LAK on r²SCAN geometries run on low-density a-InGaZnO4 (ρ = 5.24 g/cm³), Ga atom (bonded to 4 O; 3.48 Å from the defect) at interstitial H (charge +1; as a hydroxyl; nearest metals Ga at 2.4 Å, Ga at 2.5 Å, Ga at 2.5 Å, Ga at 2.6 Å and Zn at 2.8 Å) (remark: such values missed their lab check; a learned potential made the glass; the sign means little, as η is near 1) finished: ⁷¹Ga quadrupolar coupling constant C_Q = -19.4 MHz
PBEsol on r²SCAN geometries run on MoSi2 (space group I4/mmm), interstitial ruthenium diffusion (remark: not checked against measurements) finished: migration barrier within the (001) plane = 2.18 eV, E_m (3D) = 2.68 eV
HISS run on a Ga dangling bond (backed by two Sb and one O) near the interface of Al2O3 on Ga-terminated GaSb(001), 0.0 Å into the GaSb from interface 1, the upper cation-terminated (001) face of GaSb against Al2O3 (remark: one site in one model; a metastable level in HSE06; the same calculation in HSE06 failed its lab check on Si and SiC) finished: energy of the +1/0 transition level relative to the valence-band edge of GaSb = 0.65 eV, energy of the 0/-1 transition level relative to the valence-band edge of GaSb = 0.46 eV
r²SCAN+rVV10 run on non-crystalline HfO2 carrying 6.7 OH per nm² of surface, Al atom (bonded to 3 Cl, and to O of the surface) of intact adsorbed AlCl3, coverage 0.84 per nm² (remark: one small patch, and a learned potential made the glass; a bond of the surface opens) finished: shortest Al-Cl bond distance = 2.13 Å, largest bond length d(Al–Cl) = 2.18 Å, adsorbate–surface Al–O bond length = 1.75 Å, height h above the top non-H atom of the adsorbate-free slab = -0.1 Å
RPBE ΔSCF on r²SCAN+rVV10 geometries run on bare C54-TiSi2(001), C atom (bonded to 3 H and C) of intact adsorbed EtSH, coverage 0.64 per nm² (remark: not checked against measurements; the thin slab distorts; the surface is metastable, as it has a lower form; the hole is probably overscreened in this small cell; a charge-transfer final state, so the main line may lie higher) finished: core-level C 1s binding-energy shift (relative to C bonded to 3 H and C in gaseous EtSH, after adding the adsorbate-free surface's work function) = -1.00 eV
DFT (r2SCAN) run on amorphous indium-gallium oxide (1:5 In:Ga), O atom (bonded to 3 Ga; 3.26 Å from the defect) at an O vacancy holding one H (charge -1; as H on metal; the missing O was bonded to 1 In and 3 Ga; nearest metals Ga at 1.5 Å, Ga at 2.1 Å, Ga at 2.1 Å, In at 2.3 Å and In at 3.5 Å) (remark: such values missed their lab check; a learned potential made the glass; metals trap two of the electrons, and in HSE06 such forms are almost never as stable as charge +1) finished: C_Q(¹⁷O) = 5.21 MHz, electric field gradient asymmetry parameter = 0.62
r²SCAN+rVV10 run on (Sb + N)-doped rutile TiO2 (8-f.u. cell, 1 Ti replaced with Sb, 1 O replaced with N), lowest arrangement found, stress-free, space group Imm2, the ideal rutile cell's axes a ≤ b (remark: not checked against measurements) finished: cell parameter a = 4.607 Å, lattice constant b = 4.607 Å, unit cell parameter c = 2.986 Å, V_f.u. = 31.69 Å^3, largest cell-angle deviation Δθ_max from 90° = 0.2 deg
ωB97M-V//ωB97X-D3(BJ) run on gaseous NbBr2, name: niobium dibromide finished: energy of the relaxed cation relative to the cation at the neutral geometry = -0.26 eV
B3LYP-D4/C-PCM run on second intermediate in the aqueous cleavage of the Si-O bond of SiF3-OSO2OH (a cluster model of SiO2 in sulfuric acid) by water (helped by H3PO4), 3 further explicit waters, etchant at 1 mol/L, associative path; at this point: adduct finished: r(Si–O_leaving) = 1.822 Å
HSE06-D3(BJ)//r²SCAN+rVV10 run on otherwise H-terminated Si(110), reaction SiH2Cl2(g) → SiH2Cl* + Cl* (dissociative adsorption) at two bonded surface atoms (bare Si and bare Si), 1.25 nm² cell (remark: not checked against measurements) finished: pre-reaction adsorption energy, negative when bound = -0.52 eV, reaction energy relative to the separated reactants = -2.46 eV
ωB97M-V//ωB97X-D3(BJ) run on gas-phase dissociative ionization e⁻ + HfCl2(OMe) → HfCl(OMe) + Cl⁺ + 2 e⁻ (remark: not checked against measurements; the spin-orbit correction may lower a closed shell slightly too much) finished: 0 K thermochemical threshold energy = 18.01 eV
ωB97M-V//ωB97X-D3(BJ) run on unimolecular decomposition of CH2ClI(g) to CHClI(g) and H(g) (remark: not checked against measurements) finished: dissociation energy at 0 K = 4.07 eV